First-principles data

Q: What does CHGNet 0.3.0 (machine-learned potential) give for the fcc titanium (001) surface (12.3 Å film)?
A: The surface energy is 0.81 J/m^2.
In the lab, Ti (phase not stated) shows a mean surface energy of 1.69 J/m² (solid-vapor, at the melting point).

Task: estimate the vdW-DF-C09 result for InGaAl2O6 in Cm (remark: doubtful: the cell and its end members may not have kept one structure).
Answer: excess enthalpy over a mechanical mixture of Cm GaAlO3 and Cm InAlO3 -12.31 meV atom⁻¹